{"compound": "Nb8Rh (3-1-21)", "space_group": "R-3, #148", "method": "r²SCAN", "electron work function [eV]": 3.7}